Calculated properties

r2SCAN gives the (010) monoclinic CuV$_{4}$O$_{11}$ surface (space group Cm) a VBM depth below vacuum of 7.26 eV.

r²SCAN+rVV10 predicts that the (10$\bar{1}$4) rhombohedral Ca$_{2}$NBr surface (space group R$\bar{3}$m) has a VBM depth below vacuum of 3.80 eV.

r2SCAN gives the (10$\bar{1}$1) hexagonal TcRu surface (space group P$\bar{6}$m2) a surface formation energy of 3.16 J/m2.

r2SCAN predicts that hexagonal LuFe$_{6}$Sn$_{6}$ (space group P6/mmm) has an E$_{f}$ of -0.06 eV atom⁻¹.

r²SCAN+rVV10 gives the (100) tetragonal CaCu$_{2}$O$_{2}$ surface (space group I4$_{1}$/amd) a VBM depth below vacuum of 4.00 eV.

r2SCAN gives hexagonal Co$_{2}$Al$_{5}$ (space group P6$_{3}$/mmc) a G of 96 GPa and a Young's modulus (Y) of 236 GPa.

HSE06 gives CdGeP$_{2}$ chalcopyrite an E$_{f}$ of -0.16 eV atom⁻¹. Experimentally, CdGeP2 (I-42d) has a formation enthalpy of -97.2 kJ/mol.

r²SCAN+U predicts that triclinic Bi$_{2}$FeGaO$_{6}$ (space group P1) has a highest magnetic moment on any atom of 3.77 Bohr magnetons, a magnetization of 0.00 T and an energy gain of the FM state over the most stable alternative spin configuration of -78 meV per magnetic atom.